Computed values

P on O's site in InGaZnO4 in P2/m (Ga and Zn ordered in rows, charge 0, spin 1/2, on the O site with 2 Ga and 2 Zn at a mean 2.03 Å, about Cs symmetry, nucleus: Zn with 4 O at 1.92 to 2.04 Å and 1 P at 2.42 Å, 2.42 Å from the atom with the most spin) was studied in hybrid DFT (HSE06) (remark: this charge is never the stable one; the isotropic part lacks core polarization), where its principal ⁶⁷Zn hyperfine value (smallest in size) equals 11.0 MHz, its principal ⁶⁷Zn hyperfine value (middle in size) equals 11.7 MHz and its principal ⁶⁷Zn hyperfine value (largest in size) equals 34.2 MHz. Within hybrid DFT (HSE06), a defect pair of a missing Zn atom and N at the O position (v_Zn–N_O) in ZnO (zinc monoxide) (charge 0, spin 1/2, about C1 symmetry, nucleus: Zn with 3 O at 1.96 to 1.99 Å and 1 N at 1.99 Å, 1.99 Å from the atom with the most spin) (remark: this charge is never the stable one; the isotropic part lacks core polarization) is found to have a principal ⁶⁷Zn hyperfine value (smallest in size) of -9.11 MHz, a principal ⁶⁷Zn hyperfine value (middle in size) of -15.6 MHz and a principal ⁶⁷Zn hyperfine value (largest in size) of -16.8 MHz.